Computed values

Crystal & Space group & System & Theory & Remark & Surface energy [J m⁻²] \\
\hline
Nb6Ni7 & No. 166 & (10-11) face, d_slab = 12.4 Å & vdW-DF2 & doubtful: it includes the strain energy of another functional's geometry & 2.0 \\
IrNi3 & No. 123 & (110) face, d_slab = 11.0 Å & LDA & doubtful: it includes the strain energy of another functional's geometry & 2.9 \\
MoNb2W8 & No. 12 & (100) face, d_slab = 15.6 Å & HSE12 & doubtful: it includes the strain energy of another functional's geometry & 3.8 \\
AlAu2Hf & No. 194 & (10-10) face, d_slab = 3.8 Å & r2SCAN+SOC & doubtful: it includes the strain energy of another functional's geometry & 1.9 \\
CuPt2Ti & No. 139 & (100) face, d_slab = 5.8 Å & MACE-MPA-0 (machine-learned potential) & - & 2.0 \\
Co2Rh & No. 129 & (001) face, d_slab = 10.4 Å & LDA & doubtful: it includes the strain energy of another functional's geometry & 3.1 \\
Cs2CuAuBr6 & I4/mmm & (100) surface, 3.8 Å film & GGA-PBEsol & - & 0.2 \\
BaCuSi & P4/nmm & (100) surface, 6.2 Å film & r²SCAN & - & 0.7 \\
Ni3Y2 & No. 64 & (110) face, d_slab = 8.8 Å & r²SCAN & - & 1.6 \\
In2Pd4Ti3 & No. 164 & (0001) face, d_slab = 8.5 Å & LDA & doubtful: it includes the strain energy of another functional's geometry & 2.0 \\
KO2Tl & No. 166 & (11-20) face, d_slab = 6.9 Å & mBEEF & doubtful: it includes the strain energy of another functional's geometry & 0.5 \\
AsNiZn & No. 129 & (001) face, d_slab = 11.0 Å & HSE06 & doubtful: it includes the strain energy of another functional's geometry & 1.0 \\
Hf2In5 & No. 127 & (100) face, d_slab = 10.2 Å & r2SCAN+SOC & - & 1.2 \\
Au8GeIn2 & No. 71 & (001) face, d_slab = 5.9 Å & PET-MAD-S 1.6 (machine-learned potential) & - & 0.9 \\
LaPtPdAl2 & P4/nmm & (100) surface, 6.5 Å film & r2SCAN+SOC & - & 1.3 \\
orthorhombic AGS & - & (010) face, d_slab = 7.9 Å & LDA & doubtful: it includes the strain energy of another functional's geometry & 0.5 \\
F6NaRb2Rh & No. 225 & (110) face, d_slab = 6.0 Å & LDA & doubtful: it includes the strain energy of another functional's geometry & 0.6 \\
Pt3Yb & No. 221 & (111) face, d_slab = 4.7 Å & SOGGA & doubtful: it includes the strain energy of another functional's geometry & 1.7 \\
GePdTi & No. 186 & (11-20) face, d_slab = 4.2 Å & TM & doubtful: it includes the strain energy of another functional's geometry & 1.7 \\
Br10NiY6 & No. 2 & (001) face, d_slab = 8.3 Å & HISS & doubtful: it includes the strain energy of another functional's geometry & 0.1 \\
Co6Ge6Ta & No. 191 & (10-11) face, d_slab = 11.2 Å & HISS & doubtful: it includes the strain energy of another functional's geometry & 2.0 \\
β-strontium carbodiimide & - & (10-10) face, d_slab = 5.7 Å & PET-MAD-S 1.6 (machine-learned potential) & - & 1.2 \\
Sn2SrTe3 & No. 164 & (11-20) face, d_slab = 9.0 Å & r²SCAN & - & 0.3 \\
BNTi2 & No. 63 & (001) face, d_slab = 9.0 Å & r²SCAN & - & 2.9 \\
Ge3SSeTe & No. 8 & (010) face, d_slab = 7.9 Å & GGA-PBEsol & - & 0.3 \\
AgCuLa2 & No. 31 & (100) face, d_slab = 9.4 Å & HISS+SOC & doubtful: it includes the strain energy of another functional's geometry & 0.9 \\
Si2Ti2W & No. 127 & (100) face, d_slab = 9.7 Å & HISS+SOC & doubtful: it includes the strain energy of another functional's geometry & 3.1 \\
S2Sc3Te2 & No. 12 & (010) face, d_slab = 9.4 Å & r²SCAN & - & 0.7 \\
Cu2Hf & No. 191 & (10-11) face, d_slab = 15.6 Å & optB86b-vdW & doubtful: it includes the strain energy of another functional's geometry & 1.9 \\
Hf5MnFe4 & P4/mmm & (110) surface, 8.8 Å film & r²SCAN & - & 2.1 \\
Pt5Cu2Ga & Pbam & (100) surface, 13.4 Å film & BEEF-vdW & doubtful: it includes the strain energy of another functional's geometry & 1.7 \\
C3Nb2Ti2 & No. 12 & (001) face, d_slab = 5.3 Å & PET-OMat-S (machine-learned potential) & - & 2.1 \\